Ag2GeO4 in Fddd | r2SCAN meta-GGA | electron DOS effective mass: 4.0 mₑ | effective density of states in the conduction band at room temperature: 2e+20 per cm³ | spacing of the two lowest conduction bands in the spin channel of the CBM: 0.50 eV | hole effective mass: 2.0 mₑ | hole density-of-states effective mass: 9.6 mₑ | effective DOS Nv (T = 300 K): 7.5e+20 per cm³